First-principles data

formula	symmetry	method	remark	result
Sc6Ni2RuIr3 intermetallic	No. 12	DFT (PBEsol)	doubtful: it relaxed to a cell whose proportions differ from the given one's by over 8%	speed of sound (longitudinal, polycrystalline) 5.107 km/s; polycrystalline shear wave velocity 2.617 km/s; elastic Debye temperature θD 347.2 K
indium aluminum nitride In2AlN3	No. 186	PET-MAD-S 1.6+D3(BJ) (machine-learned potential)	-	mean phonon thermal conductivity κph at a temperature of 300 K 59.68 W/m-K; lattice contribution to the thermal conductivity normal to the c axis at 300 K 64.73 W/m-K; lattice thermal conductivity in the c direction at 300 K 49.59 W/m-K; mean phonon thermal conductivity κph at 300 K, excluding phonon-isotope scattering 60.15 W/m-K